DFT results

cadmium telluride (CdTe), (001) in-plane biaxial strain of +1.2% by PBE+D3(BJ)+SOC → CBM effective mass 0.04 m0; vs experiment: unstrained CdTe (zincblende, F-43m): electron mass 0.11 m_e (300 K)
cubic scandium bromide (ScBr3) (Pm-3m) by DFT (r2SCAN) (remark: doubtful) → CBM effective mass 0.75 m0
zinc selenide (ZnSe) by DFT-PBE → CBM effective mass 0.09 m0; vs experiment: electron mass 0.16 m_e (298 K, density-of-states)
half-Heusler TiPtGe (F-43m) by rSCAN → CBM effective mass 0.57 m0